DFT results

formula, system, method, remark, classical hole capture barrier at charge -2 from the configuration coordinate diagram [eV]
baddeleyite-type HfO2, "vacancy on the Hf sublattice, spin magnetic moments of 1 and 0 μB in charge states -1 and -2, respectively, metastable in charge state -1", HISS, "one charge is never the lowest (negative U); the host also self-traps holes; from an extrapolated curve; such barriers missed their lab check, and real ones can be far lower", 0.15